* 3C-SiC (No. 216), substitutional Li on the Si site (Li_Si), neutral charge state, spin magnetic moment 3 μB: r²SCAN smallest eigenvalue of the on-site force-constant matrix of Li 5.0 eV/Å², intermediate principal on-site spring constant k_mid of lithium 5.2 eV/Å², on-site IFC of Li (stiffest axis) 5.2 eV/Å²